{"formula": "amorphous indium gallium zinc oxide (In:Ga:Zn = 2:1:2 in atomic ratio) with interstitial chlorine", "case": "charge -1, as a chloride ion, with Cl bonded to Zn at 2.42 Å, In at 2.62 Å, In at 2.72 Å, Zn at 2.84 Å", "xc": "r²SCAN", "remark": "a learned potential made the glass", "highest harmonic wavenumber of the defect's atoms, with the host held [cm-1]": 242, "Bader charge of that Cl [e]": -0.66}
{"formula": "N_O defect in melt-quenched amorphous InGaZnO4 (quench rate: 3 K/ps)", "case": "charge -1, as a nitride ion, with N bonded to Ga at 1.85 Å, Zn at 1.93 Å, In at 2.11 Å, In at 2.20 Å", "xc": "r²SCAN", "remark": "a learned potential made the glass", "highest harmonic wavenumber of the defect's atoms, with the host held [cm-1]": 701, "Bader charge of that N [e]": -1.55}
{"formula": "amorphous indium gallium zinc oxide (In:Ga:Zn = 3:1:1 in atomic ratio) with interstitial oxygen", "case": "charge -2, as an oxide ion, with O bonded to Ga at 1.92 Å, In at 2.16 Å, In at 2.23 Å", "xc": "r²SCAN", "remark": "a learned potential made the glass", "highest harmonic wavenumber of the defect's atoms, with the host held [cm-1]": 552, "Bader charge of that O [e]": -1.30}
{"formula": "incorporated water (one molecule, as H2O or two hydroxyls) in amorphous In-Ga-Zn-O with [In]:[Ga]:[Zn] = 4:2:3", "case": "charge 0, as two hydroxyls, with O bonded to In at 2.21 Å, In at 2.24 Å, Zn at 2.44 Å, and O bonded to In at 2.17 Å, In at 2.21 Å", "xc": "r²SCAN", "remark": "a learned potential made the glass", "highest harmonic wavenumber of the defect's atoms, with the host held [cm-1]": 3674, "mean Bader charge of that O [e]": -1.29}
{"formula": "amorphous indium gallium zinc oxide (In:Ga:Zn = 1:3:2 in atomic ratio) with interstitial fluorine", "case": "charge -1, as a fluoride ion, with F bonded to In at 2.12 Å, Zn at 2.35 Å, In at 2.39 Å", "xc": "r²SCAN", "remark": "a learned potential made the glass", "highest harmonic wavenumber of the defect's atoms, with the host held [cm-1]": 388, "Bader charge of that F [e]": -0.80}
{"formula": "Cl on O's site in amorphous In-Ga oxide (In:Ga = 1:5)", "case": "charge -1, as a chloride ion, with two electrons trapped near it, with Cl bonded to Ga at 2.41 Å, Ga at 2.43 Å", "xc": "r²SCAN", "remark": "a learned potential made the glass; in a larger cell the conduction band may take its electrons", "highest harmonic wavenumber of the defect's atoms, with the host held [cm-1]": 286, "Bader charge of that Cl [e]": -0.68}
{"formula": "interstitial O in amorphous In-Ga oxide (In:Ga = 1:2)", "case": "charge -2, as an oxide ion, with O bonded to Ga at 1.80 Å, Ga at 1.85 Å, In at 2.25 Å", "xc": "r²SCAN", "remark": "a learned potential made the glass", "highest harmonic wavenumber of the defect's atoms, with the host held [cm-1]": 711, "Bader charge of that O [e]": -1.30}
{"formula": "N_O defect in a-Ga-Zn-O (Ga/Zn = 1/5)", "case": "charge -1, as a nitride ion, with N bonded to Ga at 1.79 Å, Ga at 1.82 Å, Zn at 1.90 Å", "xc": "r²SCAN", "remark": "a learned potential made the glass", "highest harmonic wavenumber of the defect's atoms, with the host held [cm-1]": 831, "Bader charge of that N [e]": -1.61}
{"formula": "Cl_O defect in a-Ga-Zn-O (Ga/Zn = 5/1)", "case": "charge +1, as a chloride ion, with Cl bonded to Ga at 2.26 Å, Ga at 2.31 Å", "xc": "r²SCAN", "remark": "a learned potential made the glass", "highest harmonic wavenumber of the defect's atoms, with the host held [cm-1]": 342, "Bader charge of that Cl [e]": -0.63}
{"formula": "amorphous indium gallium zinc oxide (In:Ga:Zn = 1:4:1 in atomic ratio) with interstitial chlorine", "case": "charge -1, as a chloride ion, with Cl bonded to Zn at 2.46 Å, In at 2.79 Å, In at 2.89 Å", "xc": "r²SCAN", "remark": "a learned potential made the glass", "highest harmonic wavenumber of the defect's atoms, with the host held [cm-1]": 248, "Bader charge of that Cl [e]": -0.70}
{"formula": "F_O defect in a-In-Ga-O (In/Ga = 3/1)", "case": "charge +1, as a fluoride ion, with F bonded to Ga at 2.12 Å, In at 2.20 Å, In at 2.41 Å, In at 2.44 Å", "xc": "r²SCAN", "remark": "a learned potential made the glass", "highest harmonic wavenumber of the defect's atoms, with the host held [cm-1]": 367, "Bader charge of that F [e]": -0.81}
{"formula": "F interstitial in amorphous In-Zn-O (In:Zn = 2:1)", "case": "charge state -1, F⁻ ion bound to In (2.08 Å) and In (2.12 Å)", "xc": "r²SCAN", "remark": "a learned potential made the glass", "highest harmonic wavenumber of the defect's atoms, with the host held [cm-1]": 474, "Bader charge of that F [e]": -0.79}
{"formula": "Cl_O defect in amorphous Ga2O3", "case": "charge -1, as a chloride ion, with two electrons trapped near it, with Cl bonded to Ga at 2.22 Å", "xc": "r²SCAN", "remark": "a learned potential made the glass; the ion has left its site, so it's more like an interstitial near a neutral vacancy", "highest harmonic wavenumber of the defect's atoms, with the host held [cm-1]": 312, "Bader charge of that Cl [e]": -0.66}
{"formula": "N_O defect in a-In-Ga-Zn-O with a cation ratio of In:Ga:Zn = 2:2:1", "case": "charge -1, as a nitride ion, with N bonded to Ga at 1.82 Å, In at 2.05 Å, In at 2.06 Å", "xc": "r²SCAN", "remark": "a learned potential made the glass", "highest harmonic wavenumber of the defect's atoms, with the host held [cm-1]": 788, "Bader charge of that N [e]": -1.51}
{"formula": "N on O's site in amorphous In2O3", "case": "charge -1, as a nitride ion, with N bonded to In at 2.13 Å, In at 2.15 Å, In at 2.15 Å, In at 2.35 Å", "xc": "r²SCAN", "remark": "a learned potential made the glass", "highest harmonic wavenumber of the defect's atoms, with the host held [cm-1]": 603, "Bader charge of that N [e]": -1.53}
{"formula": "one added water molecule (whole or as two hydroxyls) in amorphous In-Ga oxide (In:Ga = 2:1)", "case": "charge 0, as a whole molecule, with O bonded to In at 2.39 Å", "xc": "r²SCAN", "remark": "a learned potential made the glass", "highest harmonic wavenumber of the defect's atoms, with the host held [cm-1]": 3289, "Bader charge of that O [e]": -1.29}
{"formula": "interstitial F in amorphous In-Zn oxide (In:Zn = 1:5)", "case": "charge -1, as a fluoride ion, with F bonded to Zn at 2.10 Å, In at 2.21 Å, In at 2.28 Å", "xc": "r²SCAN", "remark": "a learned potential made the glass", "highest harmonic wavenumber of the defect's atoms, with the host held [cm-1]": 356, "Bader charge of that F [e]": -0.80}
{"formula": "Cl on O's site in amorphous In-Ga oxide (In:Ga = 1:1)", "case": "charge -1, as a chloride ion, with two electrons trapped near it, with Cl bonded to In at 2.53 Å, In at 2.62 Å, Ga at 2.66 Å", "xc": "r²SCAN", "remark": "a learned potential made the glass; in a larger cell the conduction band may take its electrons; the ion has left its site, so it's more like an interstitial near a neutral vacancy", "highest harmonic wavenumber of the defect's atoms, with the host held [cm-1]": 284, "Bader charge of that Cl [e]": -0.66}
{"formula": "F_O defect in a-In-Ga-Zn-O with a cation ratio of In:Ga:Zn = 1:1:4", "case": "charge -1, as a fluoride ion, with two electrons trapped near it, with F bonded to Zn at 2.00 Å, In at 2.16 Å", "xc": "r²SCAN", "remark": "a learned potential made the glass", "highest harmonic wavenumber of the defect's atoms, with the host held [cm-1]": 397, "Bader charge of that F [e]": -0.80}
{"formula": "F_O defect in a-In-Ga-Zn-O with a cation ratio of In:Ga:Zn = 1:3:6", "case": "net charge +1, threefold-coordinated fluoride, F–Ga distance 1.95 Å, F–Zn distances 2.06 and 2.13 Å", "xc": "r²SCAN", "remark": "a learned potential made the glass", "highest harmonic wavenumber of the defect's atoms, with the host held [cm-1]": 412, "Bader charge of that F [e]": -0.79}
{"formula": "F interstitial in amorphous In-Zn-O (In:Zn = 1:2)", "case": "net charge -1, threefold-coordinated fluoride, F–Zn distance 2.03 Å, F–In distances 2.33 and 2.36 Å", "xc": "r²SCAN", "remark": "a learned potential made the glass", "highest harmonic wavenumber of the defect's atoms, with the host held [cm-1]": 382, "Bader charge of that F [e]": -0.82}
{"formula": "N_O defect in a-In-Ga-Zn-O with a cation ratio of In:Ga:Zn = 3:2:1", "case": "charge -1, as a nitride ion, with N bonded to In at 2.12 Å, In at 2.16 Å, In at 2.25 Å, In at 2.25 Å", "xc": "r²SCAN", "remark": "a learned potential made the glass", "highest harmonic wavenumber of the defect's atoms, with the host held [cm-1]": 578, "Bader charge of that N [e]": -1.50}
{"formula": "N_O defect in a-In-Ga-Zn-O with a cation ratio of In:Ga:Zn = 4:1:1", "case": "charge -1, as a nitride ion, with N bonded to Ga at 1.86 Å, In at 2.06 Å, In at 2.08 Å", "xc": "r²SCAN", "remark": "a learned potential made the glass", "highest harmonic wavenumber of the defect's atoms, with the host held [cm-1]": 689, "Bader charge of that N [e]": -1.54}
{"formula": "N on O's site in amorphous In-Ga-Zn oxide (In:Ga:Zn = 1:2:1)", "case": "charge -1, as a nitride ion, with N bonded to Zn at 1.88 Å, Ga at 1.89 Å, Ga at 1.90 Å, Ga at 2.09 Å", "xc": "r²SCAN", "remark": "a learned potential made the glass", "highest harmonic wavenumber of the defect's atoms, with the host held [cm-1]": 701, "Bader charge of that N [e]": -1.59}